| crystal | symmetry | system | theory | remark | result |
|---|---|---|---|---|---|
| Pt2SiGe | Pmc21 | +1.5% uniaxial strain along [100] | PBE | - | cell length a 3.740 Å; cell length b 6.078 Å; lattice parameter c 5.713 Å; D_calc 12.56 g cm⁻³; nearest-neighbor distance averaged over all atoms 2.456 Å; minimum first-shell distance around Si 2.412 Å |
| tetragonal ZrSrO3 | I4/mcm, tetragonal | - | PBE0@PBE | - | theoretical E_g (direct) 6.288 eV |
| defect chalcopyrite Ga2ZnSe4 | - | - | LDA | - | harmonic average of the effective mass of holes over crystal directions 0.245 m_0 |
| Sn3Mg | P63/mmc, hexagonal | - | PBE+D3(BJ) | - | volume 24.9 Å³/atom |
| MoTiC2 | R-3m, rhombohedral | 9 GPa | LDA | - | density of states N(E) averaged over approximately E_F ± 0.2 eV 0.308 states/eV per atom; average v_F 5.646 10⁵ m/s |
| ZnCdSe2 | P3m1, trigonal | using the HgZnSe2 cell parameters | PBEsol | - | nearest-neighbor distance averaged over all atoms 2.504 Å; average distance from the Cd site to its 4 nearest neighbors 2.616 Å |
| AlFeBi2O6 | P4/mmm, tetragonal | - | HSE06 | doubtful | highest spin magnetic moment among all atomic sites 0.855 μB |
| Mn2SrO3 | Cmmm, orthorhombic | - | PBE | - | density of states N(E) averaged over approximately E_F ± 0.2 eV 0.385 states/eV per atom; spin polarization around the Fermi energy -27.67 %; highest spin magnetic moment among all atomic sites 3.467 μB |